DFT results

DFT (r2SCAN) run on amorphous indium gallium zinc oxide with an atomic ratio of In:Ga:Zn = 2:1:2, O atom (bonded to 3 In and 1 Zn; 3.82 Å from the defect) at an O vacancy (charge 0; the missing O was bonded to 3 In and 1 Zn; nearest metals In at 1.7 Å, Zn at 1.8 Å, In at 2.1 Å, In at 2.6 Å and Zn at 3.5 Å) (remark: such values missed their lab check; a learned potential made the glass) finished: ¹⁷O quadrupolar coupling constant C_Q = 2.11 MHz, EFG asymmetry parameter η = 0.59
HSE06 on r2SCAN geometries run on non-crystalline In-Zn oxide of metal composition In:Zn = 1:3, O atom (bonded to 1 In and 3 Zn; 3.84 Å from the defect) at interstitial H (charge +1; as a hydroxyl; nearest metals Zn at 2.4 Å, Zn at 2.4 Å, Zn at 2.6 Å, In at 2.6 Å and In at 2.9 Å) (remark: such values missed their lab check; a learned potential made the glass) finished: ¹⁷O quadrupolar coupling constant C_Q = 1.39 MHz
LAK on r2SCAN geometries run on amorphous indium gallium zinc oxide with an atomic ratio of In:Ga:Zn = 1:1:2, O atom (bonded to 1 In, 1 Ga and 2 Zn; 2.91 Å from the defect) at an O vacancy holding one H (charge -1; as H on metal; the missing O was bonded to 1 In, 1 Ga and 2 Zn; nearest metals In at 1.7 Å, Zn at 2.1 Å, Zn at 2.2 Å, Ga at 2.6 Å and Ga at 3.5 Å) (remark: such values missed their lab check; a learned potential made the glass; metals trap two of the electrons, and in HSE06 such forms are almost never as stable as charge +1) finished: ¹⁷O quadrupolar coupling constant C_Q = 4.01 MHz
LAK on r2SCAN geometries run on amorphous In-Ga-Zn oxide (In:Ga:Zn = 3:1:2), O atom (bonded to 2 In and 1 Ga; 3.99 Å from the defect) at interstitial H (charge -1; as a hydroxyl; nearest metals Ga at 2.3 Å, Zn at 2.6 Å, In at 2.7 Å, Ga at 2.8 Å and In at 2.8 Å) (remark: such values missed their lab check; a learned potential made the glass; it may ionize in a larger cell; metals trap two of the electrons, and in HSE06 such forms are almost never as stable as charge +1) finished: ¹⁷O quadrupolar coupling constant C_Q = 3.72 MHz
LAK on r2SCAN geometries run on amorphous indium gallium zinc oxide with an atomic ratio of In:Ga:Zn = 1:4:1, O atom (bonded to 3 Ga; 3.36 Å from the defect) at an O vacancy with one H 2.0 Å away (charge -1; as H on metal; the missing O was bonded to 1 In and 2 Ga; the metals nearest to the vacant site are Ga at 1.5 Å, In at 1.6 Å, Ga at 2.3 Å, Ga at 3.3 Å and Zn at 3.6 Å) (remark: such values missed their lab check; a learned potential made the glass; metals trap two of the electrons, and in HSE06 such forms are almost never as stable as charge +1) finished: ¹⁷O quadrupolar coupling constant C_Q = 5.21 MHz
LAK on r2SCAN geometries run on non-crystalline In-Zn oxide of metal composition In:Zn = 2:1, O atom (bonded to 3 In and 1 Zn; 3.19 Å from the defect) at an O vacancy (charge +2; the missing O was bonded to 2 In and 2 Zn; nearest metals Zn at 2.0 Å, In at 2.2 Å, Zn at 2.3 Å, In at 2.4 Å and In at 3.6 Å) (remark: such values missed their lab check; a learned potential made the glass; includes a lasting rearrangement of the glass) finished: ¹⁷O quadrupolar coupling constant C_Q = 3.28 MHz
HSE06 on r2SCAN geometries run on non-crystalline Ga-Zn oxide of metal composition Ga:Zn = 1:5, O atom (bonded to 1 Ga and 3 Zn; 3.83 Å from the defect) at interstitial H (charge -1; as a hydroxyl; nearest metals Ga at 2.4 Å, Zn at 2.4 Å, Zn at 2.8 Å, Zn at 3.0 Å and Zn at 3.1 Å) (remark: such values missed their lab check; a learned potential made the glass; metals trap two of the electrons, and in HSE06 such forms are almost never as stable as charge +1; includes a lasting rearrangement of the glass; the sign means little, as η is near 1) finished: ¹⁷O quadrupolar coupling constant C_Q = 3.58 MHz
HSE06 on r2SCAN geometries run on amorphous Ga2O3, O atom (bonded to 3 Ga; 3.46 Å from the defect) (the lower in coupling of 2 such) at interstitial H (charge +1; as a hydroxyl; nearest metals Ga at 2.4 Å, Ga at 2.4 Å, Ga at 2.5 Å, Ga at 2.5 Å and Ga at 2.6 Å) (remark: such values missed their lab check; a learned potential made the glass) finished: ¹⁷O quadrupolar coupling constant C_Q = 5.10 MHz
LAK on r2SCAN geometries run on amorphous indium gallium zinc oxide with an atomic ratio of In:Ga:Zn = 2:3:1, O atom (bonded to 2 In and 2 Zn at 1.95 to 2.21 Å), defect-free, melt-quenched sample 3 (remark: such values missed their lab check; a learned potential made the glass; the sign means little, as η is near 1) finished: ¹⁷O quadrupolar coupling constant C_Q = -1.86 MHz
LAK on r2SCAN geometries run on amorphous In-Ga-Zn oxide (In:Ga:Zn = 10:1:1), O atom (bonded to 3 In and 1 Ga; 3.33 Å from the defect) at an O vacancy with one H 3.3 Å away (charge -1; as H on metal; the missing O was bonded to 2 Ga and 1 Zn; the metals nearest to the vacant site are Ga at 1.6 Å, In at 2.0 Å, Ga at 2.2 Å, Zn at 3.3 Å and In at 3.7 Å) (remark: such values missed their lab check; a learned potential made the glass; it may ionize in a larger cell; metals trap two of the electrons, and in HSE06 such forms are almost never as stable as charge +1; includes a lasting rearrangement of the glass) finished: ¹⁷O quadrupolar coupling constant C_Q = -2.21 MHz
HSE06 on r2SCAN geometries run on non-crystalline In-Zn oxide of metal composition In:Zn = 1:2, O atom (bonded to 2 In and 2 Zn; 3.84 Å from the defect) at interstitial H (charge -1; as a hydroxyl; nearest metals Zn at 2.3 Å, Zn at 2.4 Å, In at 2.8 Å, Zn at 3.0 Å and In at 3.0 Å) (remark: such values missed their lab check; a learned potential made the glass; it may ionize in a larger cell; metals trap two of the electrons, and in HSE06 such forms are almost never as stable as charge +1; the sign means little, as η is near 1) finished: ¹⁷O quadrupolar coupling constant C_Q = -2.23 MHz
DFT (r2SCAN) run on amorphous indium gallium zinc oxide with an atomic ratio of In:Ga:Zn = 3:1:1, O atom (neighbours In at 2.14 Å (which has 4 O), In at 2.14 Å (4 O), In at 2.17 Å (6 O), Zn at 2.19 Å (4 O); 1.96 Å from the defect) at an O vacancy holding one H (charge -1; as H on metal; the missing O was bonded to 3 In and 1 Zn; nearest metals In at 2.0 Å, Zn at 2.2 Å, In at 2.3 Å, In at 2.3 Å and Ga at 3.0 Å) (remark: such values missed their lab check; a learned potential made the glass; it may ionize in a larger cell; metals trap two of the electrons, and in HSE06 such forms are almost never as stable as charge +1; includes a lasting rearrangement of the glass) finished: ¹⁷O quadrupolar coupling constant C_Q = -2.36 MHz, EFG asymmetry parameter η = 0.79
LAK on r2SCAN geometries run on amorphous In-Ga-Zn oxide (In:Ga:Zn = 1:3:2), O atom (bonded to 2 Ga and 1 Zn; 3.03 Å from the defect) at an O vacancy holding one H (charge -1; as H on metal; the missing O was bonded to 2 Ga and 1 Zn; nearest metals Ga at 1.5 Å, Ga at 1.6 Å, Zn at 2.0 Å, Ga at 3.5 Å and Zn at 3.5 Å) (remark: such values missed their lab check; a learned potential made the glass; metals trap two of the electrons, and in HSE06 such forms are almost never as stable as charge +1; the sign means little, as η is near 1) finished: ¹⁷O quadrupolar coupling constant C_Q = -3.60 MHz
LAK on r2SCAN geometries run on non-crystalline Ga-Zn oxide of metal composition Ga:Zn = 5:1, O atom (bonded to 3 Ga; 1.63 Å from the defect) at an O vacancy with two H 2.7 and 4.2 Å away (charge +2; as one H on metal and a hydroxyl; the missing O was bonded to 3 Ga; the metals nearest to the vacant site are Ga at 2.0 Å, Ga at 2.1 Å, Ga at 2.4 Å, Ga at 2.8 Å and Ga at 3.4 Å) (remark: such values missed their lab check; a learned potential made the glass) finished: ¹⁷O quadrupolar coupling constant C_Q = 5.83 MHz
HSE06 on r2SCAN geometries run on amorphous indium gallium zinc oxide with an atomic ratio of In:Ga:Zn = 2:1:3, O atom (bonded to 1 Ga and 2 Zn; 3.69 Å from the defect) at an O vacancy (charge 0; the missing O was bonded to 1 In, 1 Ga and 1 Zn; nearest metals Ga at 1.7 Å, Zn at 1.7 Å, In at 2.2 Å, In at 3.0 Å and Zn at 3.3 Å) (remark: such values missed their lab check; a learned potential made the glass) finished: ¹⁷O quadrupolar coupling constant C_Q = 4.96 MHz
LAK on r2SCAN geometries run on non-crystalline In-Ga oxide of metal composition In:Ga = 2:1, O atom (bonded to 1 In and 2 Ga; 3.43 Å from the defect) at an O vacancy (charge 0; the missing O was bonded to 2 In and 1 Ga; nearest metals Ga at 1.7 Å, In at 1.9 Å, In at 2.4 Å, In at 3.0 Å and Ga at 3.1 Å) (remark: such values missed their lab check; a learned potential made the glass) finished: ¹⁷O quadrupolar coupling constant C_Q = 3.87 MHz
LAK on r2SCAN geometries run on amorphous indium gallium zinc oxide with an atomic ratio of In:Ga:Zn = 1:3:6, O atom (bonded to 1 Ga and 2 Zn; 3.17 Å from the defect) at interstitial H (charge -1; as H on metal; nearest metals Zn at 1.6 Å, Zn at 1.9 Å, Zn at 2.7 Å, Ga at 2.9 Å and Zn at 3.3 Å) (remark: such values missed their lab check; a learned potential made the glass; usually not the lowest form at this charge; includes a lasting rearrangement of the glass) finished: ¹⁷O quadrupolar coupling constant C_Q = 5.05 MHz
r2SCAN with semicore states run on non-crystalline In-Ga oxide of metal composition In:Ga = 1:1, O atom (bonded to 2 In and 2 Ga at 1.88 to 2.35 Å), defect-free, melt-quenched sample 6 (remark: such values missed their lab check; a learned potential made the glass) finished: ¹⁷O quadrupolar coupling constant C_Q = -2.12 MHz
LAK on r2SCAN geometries run on non-crystalline In-Ga oxide of metal composition In:Ga = 1:5, O atom (bonded to 3 Ga at 1.86 to 1.95 Å) (the higher in coupling of 2 such), defect-free, melt-quenched sample 7 (remark: such values missed their lab check; a learned potential made the glass) finished: ¹⁷O quadrupolar coupling constant C_Q = 4.99 MHz
LAK on r2SCAN geometries run on non-crystalline In-Ga oxide of metal composition In:Ga = 3:1, O atom (bonded to 3 In; to 4 In without the defect; 2.63 Å from the defect) at an O vacancy (charge 0; the missing O was bonded to 4 In; nearest metals In at 1.7 Å, In at 2.2 Å, In at 2.4 Å, In at 2.8 Å and In at 3.3 Å) (remark: such values missed their lab check; a learned potential made the glass; it may ionize in a larger cell) finished: ¹⁷O quadrupolar coupling constant C_Q = -1.94 MHz
LAK on r2SCAN geometries run on amorphous In2O3, O atom (bonded to 4 In; 3.11 Å from the defect) at an O vacancy holding two H (charge 0; as two H on metals; the missing O was bonded to 3 In; nearest metals In at 2.2 Å, In at 2.3 Å, In at 2.4 Å, In at 3.2 Å and In at 3.2 Å) (remark: such values missed their lab check; a learned potential made the glass) finished: ¹⁷O quadrupolar coupling constant C_Q = 2.24 MHz
LAK on r2SCAN geometries run on non-crystalline Ga-Zn oxide of metal composition Ga:Zn = 1:1, O atom (bonded to 2 Ga and 1 Zn; 2.63 Å from the defect) at an O vacancy holding two H (charge 0; as two H on metals; the missing O was bonded to 2 Ga and 1 Zn; nearest metals Ga at 1.8 Å, Zn at 2.0 Å, Zn at 3.0 Å, Zn at 3.1 Å and Ga at 3.2 Å) (remark: such values missed their lab check; a learned potential made the glass; includes a lasting rearrangement of the glass) finished: ¹⁷O quadrupolar coupling constant C_Q = 5.12 MHz
LAK on r2SCAN geometries run on amorphous indium gallium zinc oxide with an atomic ratio of In:Ga:Zn = 3:2:1, O atom (bonded to 2 In and 2 Ga; 3.90 Å from the defect) at interstitial H (charge +1; as a hydroxyl; nearest metals Zn at 2.3 Å, Ga at 2.4 Å, In at 2.6 Å, Ga at 3.0 Å and In at 3.0 Å) (remark: such values missed their lab check; a learned potential made the glass) finished: ¹⁷O quadrupolar coupling constant C_Q = -1.90 MHz
r2SCAN with semicore states run on amorphous indium gallium zinc oxide with an atomic ratio of In:Ga:Zn = 5:1:3, O atom (bonded to 2 In and 1 Zn at 2.02 to 2.05 Å), defect-free, melt-quenched sample 5 (remark: such values missed their lab check; a learned potential made the glass; the sign means little, as η is near 1) finished: ¹⁷O quadrupolar coupling constant C_Q = 4.12 MHz